compound	system	theory	remark	result
clean β-Si3N4(10-10) surface	surface N atom (bonded to 2 Si, and to Al of the adsorbate; level with the adsorbate-free surface's top heavy atom; one of 2 alike) beside reacted AlMe3 (split into CH3Al (on N) and 2 × CH3 (on Si)), θ = 0.76 nm⁻²	r2SCAN on r2SCAN+rVV10 geometries	other products may be lower	Bader charge of N (ground state) -2.30 e; Bader charge of N (with the core hole, counting its charge) -1.71 e
w-aluminum nitride	scandium dopant on an aluminum site complexed with an aluminum monovacancy, in the q = -3 charge state	r2SCAN meta-GGA	-	Bader charge of N (one atom 3.5 Å from the defect's centre) -2.31 e; Bader charge of Al (one atom 3.5 Å from the defect's centre) 2.39 e; Bader charge of Al (one atom 3.7 Å from the defect's centre) 2.41 e; Bader charge of Al (mean over 2 atoms 4.0 Å from the defect's centre) 2.40 e; Bader charge of Al (mean over 2 atoms 4.2 Å from the defect's centre) 2.39 e; Bader charge of N (one atom 4.2 Å from the defect's centre) -2.40 e
wurtzite gallium nitride	indium dopant on a gallium site complexed with interstitial gallium, in the q = +1 charge state	r2SCAN meta-GGA	-	Bader charge of N (one atom 3.3 Å from the defect's centre) -1.59 e; Bader charge of N (one atom 3.4 Å from the defect's centre) -1.60 e; Bader charge of N (one atom 3.5 Å from the defect's centre) -1.59 e; Bader charge of Ga (one atom 3.8 Å from the defect's centre, the lower in value of 2 sorts there) 1.32 e; Bader charge of Ga (one atom 3.8 Å from the defect's centre, the higher in value of 2 sorts there) 1.59 e; Bader charge of Ga (one atom 3.9 Å from the defect's centre) 1.57 e